Computed values

amorphous InGaZnO4 of low density (5.53 g/cm³), Ga atom (bonded to 4 O; 3.72 Å from the defect) at interstitial H (charge -1; as H on metal; nearest metals In at 1.9 Å, In at 2.0 Å, Zn at 2.2 Å, Ga at 3.2 Å and Zn at 3.3 Å) by LAK on r2SCAN geometries (remark: such values missed their lab check; a learned potential made the glass; usually not the lowest form at this charge) -> quadrupole coupling C_Q of ⁷¹Ga -20.6 MHz